First-principles data

| compound | space group | system | functional | remark | result |
|---|---|---|---|---|---|
| In5GaAs6 | P-4m2 | at 0.5 GPa | PBEsol0 | - | calculated band-gap energy 1.11 eV |
| Ta2CrB2 | P4/mbm, #127 | - | PET-OMat-S (machine-learned potential) | - | formation energy from the elements -0.71 eV/atom |
| Ge3Se2S4 | P-1, #2 | - | PBE+D3(BJ) | doubtful: the gap is so narrow that the bands may be inverted | orientationally averaged effective hole mass (harmonic average) 0.609 mₑ |
| PbGe3SSe3 | Pm, #6 | - | PBE0@PBE | - | calculated smallest direct gap 1.823 eV |
| HfZr2N3 | Cmcm, #63 | under biaxial strain of -1% in the (001) plane | PET-OMAD-S (machine-learned potential) | - | mean atomic volume 11.4 Å³ per atom |
| NiAsS | Immm, #71 | - | vdW-DF-C09 | - | formation energy from the elements -0.17 eV/atom |
| Ta2O5 | Cmmm, #65 | (100) in-plane biaxial strain of +1%, no out-of-plane cell relaxation | PET-MAD-S 1.6+D3(BJ) (machine-learned potential) | - | total energy per atom referenced to zero strain 4.758 meV atom⁻¹; average in-plane stress (tensile positive) 5.413 GPa |
| breithauptite (NiSb) | P63/mmc | started as P63/mmc | GGA-PBEsol | - | c13 89.35 GPa; c33 200.3 GPa; c44 69.60 GPa; Poisson's ratio (Voigt–Reuss–Hill average) 0.308; speed of sound (longitudinal, polycrystalline) 4.795 km/s; isotropic aggregate V_S 2.526 km/s |